Simulation summary

- Hf₂Mg₃O₇ in Cmc2₁: HSEsol theoretical E_g 6.14 eV
- AgNaClBr in R3m: DFT-PBE C13 21.64 GPa, C33 37.68 GPa, C44 4.67 GPa